crystal	symmetry	theory	result
V2CsBr6	No. 12	r²SCAN+U+rVV10	per-atom electron population of the occupied Cs(5p) states 6.0; mean energy of the filled cesium 5p states measured from the Fermi level -8.24 eV; per-atom electron population of the occupied V(3d) states 3.5; mean energy of the filled vanadium 3d states measured from the Fermi level -1.76 eV; per-atom electron population of the occupied Br(4p) states 5.5; mean energy of the filled bromine 4p states measured from the Fermi level -3.03 eV
Np2AsN2	P-3m1	DFT (r2SCAN)	Np spin moment magnitude (with SOC) 2.24 μB; As spin moment magnitude (with SOC) 0.28 μB; N spin moment magnitude (with SOC) 0.21 μB; net spin magnetisation including spin-orbit coupling 4.75 μB per formula unit
CrGeSe3	No. 11	r²SCAN+rVV10 shifted to the HSE06 gap	RI (long-wavelength limit) 3.81; electronic part of the relative permittivity (εel) 14.5; index of refraction at 589 nm 5.19; zero-frequency electronic birefringence Δn(0) 0.392; birefringence at 589 nm 2.356; direct optical absorption onset E_onset at 1 μm⁻¹ 1.16 eV
Al2AuMg8	No. 71	DFT (r2SCAN)	imaginary part of the dielectric constant due to interband transitions at 3 eV 7.4; imaginary part of the dielectric constant due to interband transitions at 5 eV 1.3